Computed values

## Re6MnB3 (P63mc)
DFT (PBEsol) results
magnetic moment per atom: 0.00 μ_B/atom

## Bi2ZnTiO6 (P2)
r²SCAN+D4 results
density: 5.51 g/cc
ΔE vs. competing phases: 220 meV per atom

## Fe8Pd9Pt9 (P4/m)
r2SCAN meta-GGA results
heat of formation: -0.24 eV per atom

## CaCdVO3Te (P4/nmm)
r2SCAN meta-GGA results
remark: the magnetic order is undecided
largest atom-resolved magnetic moment: 1.66 Bohr magnetons
μ_0M: 0.00 T
abs(P(E_F)): 0.00 %

## MnRu (Pm-3m)
r2SCAN meta-GGA results
volume per atom: 13.4 Å³ per atom

## NbMoO4 (I41md)
r²SCAN+U results
density: 5.82 g/cc
ΔE vs. competing phases: -43 meV per atom

## Ti2P4TeSe11 (P1)
r²SCANh results
theoretical energy gap: 1.83 eV

## NaAgCuAuS2 (P2/c)
r2SCAN meta-GGA results
magnetic moment per atom: 0.00 μ_B/atom